[scalar-relativistic r²SCAN] single gas-phase pair of neutral Ar and V atoms, spin-polarized (unrestricted), lowest state found: excess of α over β electrons at an interatomic distance of 1.8 Å = 5, excess of α over β electrons at an interatomic distance of 2 Å = 5, excess of α over β electrons at an interatomic distance of 2.2 Å = 5, excess of α over β electrons at an interatomic distance of 2.4 Å = 5, excess of α over β electrons at an interatomic distance of 2.6 Å = 5, excess of α over β electrons at an interatomic distance of 2.8 Å = 5
[ωB97M-V//ωB97X-D3(BJ)] gaseous SbOCl2, name: dichlorooxoantimony (remark: not checked against measurements): ionisation energy (vertical) = 10.68 eV, ionization energy (adiabatic, cation rearranged) = 9.28 eV, vertical electron affinity = 3.54 eV, EA_adiab = 4.02 eV, VDE (anion) = 4.39 eV
[LC-ωPBE-D3(BJ)/SMD//B3LYP-D4] process HF + SiH(GeH3)2(SiH3) → SiHF(GeH3)(SiH3) + GeH4 in the aqueous phase, non-ionized species at 1 mol·L⁻¹ in pure water, solvent not modeled explicitly (remark: checked against only a few measurements; the continuum hydrates HF too weakly): reaction Gibbs energy Δ_rG at 25 °C = -68.8 kJ/mol
[r²SCAN+rVV10] (2×2) oxygen-covered Ru(0001) surface at 1/4 monolayer coverage in hcp sites, reaction SiH3(NiPr2) → SiH3* + NiPr2* (dissociative adsorption), in-plane supercell area 1.01 nm² (remark: this method missed its lab check on barriers; a barrierless path may exist; other bonds change too): energy barrier of the reverse step = 0.12 eV
[r2SCAN meta-GGA] InGaZnO4 (amorphous), Ga atom (bonded to 4 O; to 5 O without the defect; 2.60 Å from the defect) at an O vacancy holding one H (charge -1; as H on metal; the missing O was bonded to 1 In and 2 Ga; nearest metals Ga at 1.5 Å, Zn at 1.6 Å, Zn at 2.3 Å, Ga at 2.5 Å and Ga at 3.0 Å) (remark: such values missed their lab check; a learned potential made the glass; metals trap two of the electrons, and in HSE06 such forms are almost never as stable as charge +1): quadrupole interaction constant C_Q of the ⁷¹Ga nucleus = 29.0 MHz, asymmetry parameter η of the electric field gradient tensor = 0.36
[r2SCAN meta-GGA] interstitially incorporated Ti in amorphous Ta50Si20N30, seeded in the largest open-volume sites and relaxed, site-averaged (remark: this method missed its lab check; a learned potential made the glass; other atoms move most in some hops; single hops understate the barrier to diffusion): minimum migration energy for one hop = 2.03 eV, E_sol at the saddle point of the easiest hop, referenced to bulk Ti = 0.90 eV
[RPBE] C54 titanium disilicide (Fddd), interstitial nitrogen (N_i) diffusion, path: the lowest for long-range travel along one line (remark: a rival form or path lies close; not checked against measurements): activation volume for migration (positive when the barrier increases with pressure) = -0.1 Å3, rate of change of the diffusion barrier with equibiaxial tensile strain in the (001) plane = -43 meV/%, change in migration barrier per unit tensile strain, uniaxial stress along [100] = -33 meV/%
[r²SCAN-D4//ωB97X-D3(BJ)] the gas-phase dissociative ionization e⁻ + 2-C5F8 → CF3CFCCCF3 + F⁺ + 2 e⁻, parent molecule: octafluoro-2-pentyne: thermochemical reaction threshold ΔE(0 K) = 21.68 eV
[TASK] Ta3AlC2 (P63/mmc) (remark: not checked against measurements): ballistic-limit conductance per cross-sectional area, current crossing the (0001) plane = 0.0796 ×10¹⁵ S/m², ballistic-limit conductance per cross-sectional area, current crossing the (10-10) plane = 0.0962 ×10¹⁵ S/m², ballistic-limit conductance per cross-sectional area, current crossing the (11-20) plane = 0.0972 ×10¹⁵ S/m², ballistic-limit conductance per cross-sectional area, current crossing the (10-11) plane = 0.0960 ×10¹⁵ S/m², average Sharvin conductance per unit area over all plane orientations = 0.0925 ×10¹⁵ S/m²
[DFT-LDA] yttrium-doped wurtzite Al0.75Sc0.25N (16.7% of cation sites), (0001) epitaxial film, 0% biaxial strain, alloy modeled by one Al28Sc12Y8N48 SQS (remark: not checked against measurements): √(C_33^D/ρ) = 7.86 km/s
[ωB97M-V//r²SCAN+rVV10] bare MgO film surface, (100) orientation, reaction SiMe3(NMe2) → SiMe3* + NMe2* (dissociative adsorption), in-plane supercell area 1.41 nm² (remark: not checked against measurements): adsorption energy prior to reaction, negative for binding = -0.95 eV, energy of reaction, from isolated reactants to product = 0.23 eV
[ωB97M-V//ωB97X-D3(BJ)] gas-phase dissociation Ni(CO)2(thf)⁺ → Ni(CO)2 + THF⁺, thf: tetrahydrofuran (remark: not checked against measurements; the double hybrid and the other functionals disagree): ΔE_diss(0 K) = 3.81 eV